DFT results

When a Si atom (in C4H13NSi2; bonded to N and 2 C, and to Ir of the surface; one of 2 alike) of reacted SiMe3(NHSiMe3) (split into C4H13NSi2 (on Ir) and 2 × CH3 (on Ir)) on clean Ir(111) (coverage 0.98 per nm²) is calculated with r2SCAN on r2SCAN+rVV10 geometries (remark: other products may be lower), the initial-state Bader charge of Si (no core hole) is 2.62 e, the Bader atomic charge q(Si) in the core-hole final state, hole charge counted is 1.68 e and the number of electrons gained by the adsorbate on core-hole formation from Bader analysis, which overestimates the charge transfer is 1.24. We ran r2SCAN on r2SCAN+rVV10 geometries on a surface Si atom (bonded to 3 N, and to F of the adsorbate; 2.4 Å below the adsorbate-free surface's top heavy atom) beside reacted NF3 (split into N2 (with N from the slab, with no bond to the surface), 2 × F (on Si) and HF (with H from the slab, with no bond to the surface)) on NH2/NH-terminated a-Si3N4 (4.3 NH2 nm⁻², 4.3 NH nm⁻²) (coverage 0.86 per nm²) (remark: one small patch, and a learned potential made the glass; the surface is metastable, as it has a lower form; other products may be lower) and found that its initial-state Bader charge of Si (no core hole) is 3.14 e and its Bader atomic charge q(Si) in the core-hole final state, hole charge counted is 3.23 e. When C_Si–F_O in low quartz (SiO2) (charge -1, atom: Si with 1 F at 1.66 Å, 3 O at 1.66 to 1.74 Å and 1 C at 2.15 Å, 1.1 Å from the defect) is calculated with r²SCAN, the ground-state partial charge on silicon from Bader analysis is 3.15 e and the change in Si Bader charge relative to the perfect crystal is -0.08 e. When a Si atom (bonded to H and 3 Cl, and to N of the surface) of intact adsorbed SiHCl3 on (NH2 + H)/Si(100)-(2×1) (one pair per dimer, all NH2 on one side of the row) (coverage 0.85 per nm²) is calculated with r2SCAN on r2SCAN+rVV10 geometries, the initial-state Bader charge of Si (no core hole) is 2.82 e, the Bader atomic charge q(Si) in the core-hole final state, hole charge counted is 2.09 e and the number of electrons gained by the adsorbate on core-hole formation from Bader analysis, which overestimates the charge transfer is 0.35. We ran r2SCAN on r2SCAN+rVV10 geometries on a Si atom (in C6H18N3Si; bonded to 3 N, and to Si of the surface) of reacted SiH(NMe2)3 (split into C6H18N3Si (on Si) and H (on Ni)) on clean NiSi(010) surface (indexed in Pnma with b as the shortest axis) (coverage 0.89 per nm²) (remark: the thin slab distorts; the surface is metastable, as it has a lower form; other products may be lower) and found that its initial-state Bader charge of Si (no core hole) is 1.97 e, its Bader atomic charge q(Si) in the core-hole final state, hole charge counted is 1.60 e and its number of electrons gained by the adsorbate on core-hole formation from Bader analysis, which overestimates the charge transfer is 0.85. We ran r2SCAN on r2SCAN+rVV10 geometries on a Si atom (bonded to N and 3 C) of intact adsorbed SiMe3(NEt2) on clean Ru(0001) (coverage 0.99 per nm²) (remark: the hole is probably overscreened in this small cell) and found that its Bader atomic charge q(Si) in the core-hole final state, hole charge counted is 2.04 e and its number of electrons gained by the adsorbate on core-hole formation from Bader analysis, which overestimates the charge transfer is 0.45. We ran r2SCAN on r2SCAN+rVV10 geometries on a surface Si atom (bonded to 2 Si and Ge, and to O of the adsorbate; 1.3 Å below the adsorbate-free surface's top heavy atom) beside reacted N2O (split into N2 (with no bond to the surface) and O (on Si)) on Si0.5Ge0.5(100)-(2×1), with one H on each dimer atom (coverage 0.82 per nm²) (remark: one random arrangement of the alloy; other products may be lower) and found that its initial-state Bader charge of Si (no core hole) is 1.01 e and its Bader atomic charge q(Si) in the core-hole final state, hole charge counted is -0.03 e. When a Si atom (in Cl2HSi; bonded to H and 2 Cl, and to Si of the surface) of reacted SiHCl3 (split into Cl2HSi (on Si and Ti) and Cl (on Ti)) on bare C54-phase TiSi2(001) (coverage 0.64 per nm²) is calculated with r2SCAN on r2SCAN+rVV10 geometries (remark: the thin slab distorts; the surface is metastable, as it has a lower form; other products may be lower), the initial-state Bader charge of Si (no core hole) is 1.53 e, the Bader atomic charge q(Si) in the core-hole final state, hole charge counted is 0.87 e and the number of electrons gained by the adsorbate on core-hole formation from Bader analysis, which overestimates the charge transfer is 0.85. When S on C's site in 4H-SiC (P63mc) (4H polytype, charge 0, on the C site with 4 Si at 1.88 to 1.90 Å, atom: Si with 3 C at 1.85 Å, 1 S at 2.49 Å and 3 Si at 2.51 to 2.53 Å, 2.5 Å from the defect) is calculated with r²SCAN, the ground-state partial charge on silicon from Bader analysis is 1.99 e and the change in Si Bader charge relative to the perfect crystal is -0.75 e. When a Si atom (bonded to 3 H and N) of gaseous (dimethylamino)silane (SiH3(NMe2)) (isolated molecule) is calculated with r2SCAN on r2SCAN+rVV10 geometries, the initial-state Bader charge of Si (no core hole) is 2.73 e and the Bader atomic charge q(Si) in the core-hole final state, hole charge counted is 2.15 e. When a surface Si atom (bonded to 3 Co and 3 Si, and to O of the adsorbate; 0.1 Å below the adsorbate-free surface's top heavy atom) beside intact adsorbed acetic acid on clean CoSi2(111) surface with Si–Co–Si trilayer termination (coverage 0.91 per nm²) is calculated with r2SCAN on r2SCAN+rVV10 geometries (remark: at best metastable, as a reacted form is lower), the initial-state Bader charge of Si (no core hole) is 0.95 e and the Bader atomic charge q(Si) in the core-hole final state, hole charge counted is 0.14 e.